First-principles data

Hf2Bi [I4/mmm] by r2SCAN (remark: without LO-TO splitting) => highest optical phonon frequency at Γ 169 1/cm
B4AsN3 [P-43m] by PBEsol => mixing enthalpy with respect to F-43m BN and F-43m BAs 671.8 meV atom⁻¹
TaWN2 [P31m] by PBEsol (remark: doubtful) => intrinsic resistivity at 300 K 96.9 μΩ·cm
AgInRuH6 [P312], keeping the KInRuH6 lattice by PBEsol (remark: doubtful: a control may not isolate what it is meant to, or may not be quite as described) => mean nearest-neighbour (NN) spacing 1.862 Å, mean distance d_avg of the 6 nearest atoms from the Ag site 2.391 Å
Cs3Ga3Sb2AsH3 [R3] by HSE06 => D_calc 4.722 g/cc, mean nearest-neighbour (NN) spacing 2.178 Å, cell length a 7.515 Å, cell parameter along the c axis 20.05 Å, mean nearest-neighbour (NN) distance of antimony for a coordination number of 3 2.712 Å, mean nearest-neighbour (NN) distance of arsenic for a coordination number of 3 2.508 Å
MoCu3 [Pmm2] by HISS => calculated band gap 0.00 eV
LiAlSiO4 [I-4] by r2SCAN => average electron effective mass 0.50 mₑ
In2Ga2AsP3 [C2] by PET-OMAD-S (machine-learned potential) => mixing enthalpy with respect to I-42d InGaP2 and I-42d InGaAs2 1.944 meV atom⁻¹